Crystal, Space group, System, Theory, Remark, Result
"non-polar orthorhombic (Pbcn) HfO2 with Al on 12.5% of the cation sites and compensating vacancies on 3.12% of the O sites, with the dopants filling adjacent cation planes in turn, normal to the polar phase's a axis", -, Hf28Al4O62 cell at its equilibrium lattice parameters, r²SCAN+rVV10, not checked against measurements, energy relative to the polar orthorhombic Pca2_1 phase 23.4 meV per formula unit
free pair of neutral chromium and tellurium atoms, -, "lowest-energy state found, zero impact parameter, as a function of c.m. collision energy", scalar-relativistic LDA, not checked against measurements, minimum internuclear distance at a collision energy of 1 eV 1.844 angstrom; minimum internuclear distance at a collision energy of 3 eV 1.769 angstrom; minimum internuclear distance at a collision energy of 10 eV 1.609 angstrom; minimum internuclear distance at a collision energy of 30 eV 1.394 angstrom; minimum internuclear distance at a collision energy of 100 eV 1.118 angstrom; minimum internuclear distance at a collision energy of 300 eV 0.860 angstrom
SrAu2Ga2, P4/nmm, r²SCAN geometry, r²SCAN + Boltzmann transport with a constant mean free path, "this method missed its lab check; the mean Hall coefficient's sign depends on the scattering that is assumed; the bands' parts of the mean Hall coefficient nearly cancel, so unequal scattering could change even its sign; so anisotropic that a polycrystal's value can lie far from the mean", ordinary Hall coefficient R0 at 295 K in a weak field parallel to a (negative for electron-like carriers) 0.596 ×10⁻¹⁰ m³/C; ordinary weak-field Hall coefficient at 295 K with the field along the c axis (negative for electron-like carriers) 0.124 ×10⁻¹⁰ m³/C; directionally averaged low-field Hall coefficient R0 at T = 295 K 0.439 ×10⁻¹⁰ m³/C
"ZnO (wurtzite), Li content 8.33% and In content 8.33% of cation sites", -, "σ = 0, single SQS configuration, Zn40Li4In4O48", DFT (PBEsol), the same calculation in HSE06 missed its lab check, theoretical band gap (counting any defect levels) 0.49 eV
EtSH adsorbed on bare α-Al2O3(0001), -, "undissociated, 0.73 molecules/nm²", r²SCAN+rVV10, not checked against measurements, E_ads (negative for stable adsorption) -1.42 eV
gas-phase reaction AlH2(OiPr) → AlH3 + Me2CO, -, -, ωB97M-V//PBE0-D3(BJ), not checked against measurements; the saddle lies below the separated products, "ΔH‡ (298 K), one step 126.3 kJ mol⁻¹; single-step Gibbs free energy barrier at 298 K and 1 bar 128 kJ mol⁻¹; single-step Gibbs free energy barrier at 500 K and 1 bar 128 kJ mol⁻¹; single-step Gibbs free energy barrier at 700 K and 1 bar 129 kJ mol⁻¹"
Ir(111)-(2×2) with 0.25 ML of O in fcc sites, -, "C atom (bonded to 3 H and N; one of 8 alike) of intact adsorbed Ti(NMe2)4, adsorbed at a surface density of 0.98 × 10¹⁴ per cm²", RPBE ΔSCF on r²SCAN+rVV10 geometries, "its lab check passed, but had no case like this; partly dissociated, with a bond stretched by over 18%", "EB(C 1s) (EF = 0, calibrated to one experimental line) 284.59 eV"
free pair of neutral scandium and lead atoms, -, "lowest potential curve found, separated-atom asymptote set to zero", scalar-relativistic CCSD(T), "not checked against measurements; lacks spin-orbit coupling, which matters here", pair interaction energy at an interatomic distance of 1.6 Å 19.01 eV; pair interaction energy at an interatomic distance of 1.8 Å 8.157 eV; pair interaction energy at an interatomic distance of 2 Å 3.059 eV; pair interaction energy at an interatomic distance of 2.2 Å 0.706 eV; pair interaction energy at an interatomic distance of 2.4 Å -0.545 eV; pair interaction energy at an interatomic distance of 2.6 Å -1.203 eV